Ca₂AgPt₃ (R-3m) | r²SCAN | computed energy band gap 0.00 eV